Simulation summary

crystal  symmetry  case  method  result  experiment
SrGeO$_2$  P2$_1$/m  -  DFT-r2SCAN  density 4.38 g/cm³; energy above competing phases 122 meV/atom; cohesive energy 5.12 eV/atom  -
Ni$_2$La$_5$As  P2$_1$/m  -  DFT-r2SCAN  density 6.69 g/cm³; energy above competing phases 60 meV/atom; cohesive energy 4.54 eV/atom; states at Fermi level 0.83 per eV per atom  -
Fe$_6$MnCo$_3$ZnGeO$_{16}$  Cm  -  r2SCAN+U  density 5.27 g/cm³; energy above competing phases 42 meV/atom  -
TiMnCu$_2$O$_6$  P-3m1  -  r2SCAN+U  density 4.36 g/cm³; energy above competing phases 234 meV/atom; states at Fermi level 0.38 per eV per atom  -
Zr6NS8O33F9  P1  -  DFT-r2SCAN  density 2.01 g/cm³; energy above competing phases 62 meV/atom; cohesive energy 5.14 eV/atom  -
NdAlBi₂ intermetallic  P1̄, #2  -  r2SCAN+rVV10  density 8.72 g/cm³; states at Fermi level 0.352 per eV per atom  -
OsInO$_4$  P2$_1$/c  -  DFT-r2SCAN  density 8.77 g/cm³; energy above competing phases -12 meV/atom; cohesive energy 5.06 eV/atom  -
CuZr2MoN4  P-6m2  -  DFT-r2SCAN  density 6.72 g/cm³; energy above competing phases 234 meV/atom; cohesive energy 5.99 eV/atom; states at Fermi level 0.21 per eV per atom  -
Sn$_2$WTi  C2/m  -  DFT-r2SCAN  density 9.22 g/cm³; energy above competing phases 51 meV/atom; cohesive energy 4.93 eV/atom; states at Fermi level 0.41 per eV per atom  -
Ni$_9$Li$_{24}$Ge$_2$O$_{25}$  P-31m  -  r2SCAN+U  density 3.62 g/cm³; energy above competing phases 84 meV/atom  -
AuSr$_3$PO$_2$  Pmm2  -  DFT-r2SCAN  density 5.93 g/cm³; energy above competing phases 235 meV/atom; cohesive energy 4.47 eV/atom; states at Fermi level 0.34 per eV per atom  -
MoPdBa$_2$Te$_4$  P1  -  DFT-r2SCAN  density 5.94 g/cm³; energy above competing phases 63 meV/atom; cohesive energy 4.03 eV/atom; states at Fermi level 0.09 per eV per atom  -
MnGeSbO$_6$  Pmn2$_1$  -  r2SCAN+U  density 5.95 g/cm³; energy above competing phases 96 meV/atom; states at Fermi level 0.05 per eV per atom  -
Hf$_2$PdO$_6$  Pnma  -  DFT-r2SCAN  density 9.23 g/cm³; energy above competing phases 30 meV/atom; cohesive energy 6.42 eV/atom  -
Pd$_2$NiF$_6$  Pbca  -  r2SCAN+U+rVV10  density 6.15 g/cm³; energy above competing phases 14 meV/atom  -
NbLa$_3$S$_5$  C2/m  -  r2SCAN+rVV10  density 5.37 g/cm³; energy above competing phases 107 meV/atom; cohesive energy 6.02 eV/atom; states at Fermi level 0.34 per eV per atom  -
LaScB$_6$H$_{24}$  Fm-3  -  DFT-r2SCAN  density 1.35 g/cm³; energy above competing phases -1 meV/atom; cohesive energy 3.47 eV/atom  -
TaIrO$_5$  P2$_1$/c  -  r2SCAN+rVV10  density 9.49 g/cm³; energy above competing phases 86 meV/atom; cohesive energy 6.22 eV/atom; states at Fermi level 0.12 per eV per atom  -
ScZn$_3$N$_3$  P6$_3$/mmc  -  DFT-r2SCAN  density 5.90 g/cm³; energy above competing phases -9 meV/atom; cohesive energy 3.91 eV/atom  -
HfInPo  P4/nmm  -  r2SCAN+rVV10  density 9.25 g/cm³; energy above competing phases 241 meV/atom; cohesive energy 4.14 eV/atom; states at Fermi level 0.42 per eV per atom  -
Mn3CoSb5  P3m1  -  r2SCAN+rVV10  density 7.21 g/cm³; energy above competing phases 36 meV/atom; cohesive energy 3.44 eV/atom; states at Fermi level 0.34 per eV per atom  -
SrW2O7  P-1  no spin  DFT-r2SCAN  density 6.68 g/cm³; cohesive energy 6.40 eV/atom  -
magnesium telluride  I-43m  -  r2SCAN+rVV10  density 3.01 g/cm³; energy above competing phases 158 meV/atom; cohesive energy 3.03 eV/atom  MgTe (phase not stated): cohesive energy = 2.86 eV per atom (heats of formation); MgTe (wurtzite, P63mc): density = 3.85 g/cm³
Nb$_2$ZrO$_5$  P-1  -  DFT-r2SCAN  density 5.84 g/cm³; energy above competing phases 74 meV/atom; cohesive energy 7.04 eV/atom  -
AgFe$_2$Ge  Pmn2$_1$  -  DFT-r2SCAN  density 8.42 g/cm³; energy above competing phases 297 meV/atom; cohesive energy 3.77 eV/atom; states at Fermi level 0.55 per eV per atom  -
Sc$_5$Fe$_3$O$_{12}$  P-6m2  -  DFT-r2SCAN  density 4.23 g/cm³; energy above competing phases 61 meV/atom; cohesive energy 6.39 eV/atom  -
NiFeY$_6$  P2$_1$/m  -  DFT-r2SCAN  density 5.00 g/cm³; energy above competing phases 71 meV/atom; cohesive energy 4.29 eV/atom; states at Fermi level 0.93 per eV per atom  -
HoVO4  P21/c  -  DFT-r2SCAN  density 6.35 g/cm³; energy above competing phases 86 meV/atom  -
Y5B  Pmmn  -  DFT-r2SCAN  density 4.43 g/cm³; energy above competing phases 21 meV/atom; cohesive energy 4.60 eV/atom; states at Fermi level 0.75 per eV per atom  -
Nb$_4$Ru$_3$Ba$_7$O$_{21}$  R3  -  DFT-r2SCAN  density 6.96 g/cm³; energy above competing phases 33 meV/atom; cohesive energy 6.15 eV/atom; states at Fermi level 0.22 per eV per atom  -
CuCoCr3Te6  P312  -  DFT-r2SCAN  density 6.88 g/cm³; energy above competing phases 106 meV/atom; cohesive energy 3.24 eV/atom; states at Fermi level 0.38 per eV per atom  -
MoNi$_2$O$_4$  Fd-3m  -  r2SCAN+U  density 6.05 g/cm³; energy above competing phases 113 meV/atom  -